Within r2SCAN+rVV10, a short-circuited Cu(001)/wurtzite AlN(0001)/Cu(001) capacitor (8 cation planes thick, fcc Cu strained to fit the film, abrupt single-domain model, at the interface that the polarization points away from) (remark: not checked against measurements; the electrode is strained by up to 6.4%) is found to have a number of contacts from film N to electrode Cu, normalized by interface area of 14.4 per nm², a shortest distance from a film nitrogen atom to an electrode copper atom of 1.93 Å, an average contact length d_avg from nitrogen in the film to copper in the electrode of 2.03 Å, a number of contacts from film Al to electrode Cu, normalized by interface area of 24.0 per nm², a shortest distance from a film aluminum atom to an electrode copper atom of 2.62 Å and an average contact length d_avg from aluminum in the film to copper in the electrode of 2.87 Å.
a short-circuited Cu(111)/wurtzite Al₀.₈₆Sc₀.₁₄N(0001)/Cu(111) capacitor (8 cation planes thick, ordered alloy with zigzag chains of the rarer cation, fcc Cu strained to fit the film, abrupt single-domain model, at the interface that the polarization points away from) was studied in r2SCAN+rVV10 (remark: not checked against measurements), where its number of contacts from film N to electrode Cu, normalized by interface area equals 16.4 per nm², its shortest distance from a film nitrogen atom to an electrode copper atom equals 2.05 Å, its average contact length d_avg from nitrogen in the film to copper in the electrode equals 2.18 Å, its number of contacts from film Al to electrode Cu, normalized by interface area equals 23.0 per nm², its shortest distance from a film aluminum atom to an electrode copper atom equals 2.68 Å and its average contact length d_avg from aluminum in the film to copper in the electrode equals 2.85 Å.